formula & space group & case & method & remark & substitution energy E$_{sub}$ [eV] \\
\hline
trigonal Ga$_3$AlAs$_4$ & No. 156 & $\mathrm{N_{As}}$ center (site 6 of 8), 1 in 24 & PBEsol & - & 0.52 \\
tetragonal AgHg$_2$InTe$_4$ & No. 121 & $\mathrm{Al_{Hg}}$ center, 1 in 8 & r²SCAN+SOC & doubtful: it includes the strain energy of another functional's geometry & -0.16 \\
tetragonal RbNaS & No. 129 & $\mathrm{Pb_{Na}}$ center, 1 in 8 & LAK & doubtful: it includes the strain energy of another functional's geometry & 3.31 \\
hexagonal Ti$_3$Se$_4$ & No. 176 & $\mathrm{Hf_{Ti}}$ center, 1 in 12 & r²SCAN+SOC & doubtful: it includes the strain energy of another functional's geometry & -0.03 \\
SrRu4Sb12 & Im-3 & Ga substituting for Sb, 1 in 24 & r2SCAN & - & 0.72 \\
tetragonal Ca$_2$AlO$_4$ & No. 139 & $\mathrm{Cd_{Al}}$ center, 1 in 5 & GAM & doubtful: it includes the strain energy of another functional's geometry & 6.70 \\
AgAlO2 & Pna21 & Ca substituting for Ag, 1 in 8 & PBEsol & - & -4.91 \\
trigonal tantalum disilicide & No. 153 & $\mathrm{Ag_{Ta}}$ center, 1 in 9 & r2SCAN & - & 4.19 \\
sulphotsumoite (Bi$_3$Te$_2$S) & - & $\mathrm{Cl_{Te}}$ center (6-fold site), 1 in 12 & LDA & doubtful: it includes the strain energy of another functional's geometry & -0.62 \\
CdIn2Se4 & Fmm2 & Sc substituting for In (site 2 of 2), 1 in 8 & PET-MAD-S 1.6 (machine-learned potential) & - & -2.25 \\
trigonal InAl$_5$P$_3$Sb$_3$ & No. 156 & $\mathrm{Cd_{In}}$ center, 1 in 4 & r2SCAN & - & 0.03 \\
orthorhombic Ba$_5$Ge$_2$Bi & No. 69 & $\mathrm{Si_{Ge}}$ center, 1 in 8 & LDA & doubtful: it includes the strain energy of another functional's geometry & 0.49 \\
orthorhombic Y$_5$Co$_2$Pt & No. 69 & $\mathrm{Zn_{Co}}$ center, 1 in 8 & optPBE-vdW & doubtful: it includes the strain energy of another functional's geometry & 0.29 \\
tetragonal NbIr & No. 123 & $\mathrm{Ca_{Nb}}$ center, 1 in 16 & r²SCAN+SOC & doubtful & 1.98 \\
monoclinic TaNb$_3$As$_2$P$_2$ & No. 5 & $\mathrm{Pb_{As}}$ center (site 2 of 2), 1 in 8 & PET-MAD-S 1.6 (machine-learned potential) & - & 3.24 \\
marcasite-type ruthenium dinitride & - & $\mathrm{In_{Ru}}$ center, 1 in 8 & LDA & doubtful: it includes the strain energy of another functional's geometry & 1.13 \\
AuCu & Pmma & Pd substituting for Au, 1 in 16 & HSE06 & - & -0.43 \\
trigonal HfNbSn$_2$S$_8$ & No. 156 & $\mathrm{Sb_{Sn}}$ center (site 2 of 2), 1 in 6 & TM & doubtful: it includes the strain energy of another functional's geometry & 1.16 \\
rhombohedral SrCu$_3$ & No. 166 & $\mathrm{Au_{Cu}}$ center (site 1 of 2), 1 in 24 & BEEF-vdW & - & -0.63 \\
trigonal Sn$_5$Ge$_3$Si$_4$ & No. 156 & $\mathrm{As_{Ge}}$ center (next to 3 Ge and 1 Sn), 1 in 9 & GAM & doubtful & 0.30 \\
Hf2NiAsP & P63/mmc & Ag substituting for Ni, 1 in 6 & HSE06 & doubtful & 3.35 \\
delafossite ScCuO2 & R-3m & Si substituting for O, 1 in 14 & MACE-MPA-0 (machine-learned potential) & - & 6.21 \\
WGe2 & I4/mmm & Zr substituting for W, 1 in 9 & HSE06 & doubtful: it includes the strain energy of another functional's geometry & -1.20 \\
3R beta-CuCNS & R3m & Mn substituting for Cu, 1 in 8 & PET-OMat-S (machine-learned potential) & - & -0.01 \\
Cd5ZnS4Se2 & P1 & Br substituting for S (site 1 of 4), 1 in 8 & LDA & doubtful: it includes the strain energy of another functional's geometry & 0.87 \\
orthorhombic MgCd$_3$Te$_4$ & No. 38 & $\mathrm{S_{Te}}$ center (next to 2 Cd and 2 Mg), 1 in 16 & r2SCAN & - & -0.59 \\
orthorhombic Sc$_4$ZrNi$_2$Bi & No. 69 & $\mathrm{Mg_{Bi}}$ center, 1 in 4 & mBEEF & doubtful: it includes the strain energy of another functional's geometry & 2.21 \\
rhombohedral Mo$_2$CrMn$_3$ & No. 166 & $\mathrm{Ni_{Cr}}$ center, 1 in 4 & PBEsol & - & -0.08 \\
CaCu2O3 & Pmmn & Mg substituting for Ca, 1 in 8 & LDA & doubtful: it includes the strain energy of another functional's geometry & 1.16 \\
luzonite Cu$_3$AsS$_4$ & - & $\mathrm{Li_{As}}$ center, 1 in 4 & PBEsol & - & -0.56 \\
GeBi4Te7 & P-3m1 & Sb substituting for Bi (site 2 of 2), 1 in 12 & r²SCAN+rVV10 & - & 0.33 \\
monoclinic Ir$_2$AuZn$_3$ & No. 12 & $\mathrm{Ga_{Zn}}$ center (8-fold site), 1 in 12 & PET-OMat-S (machine-learned potential) & - & -0.29 \\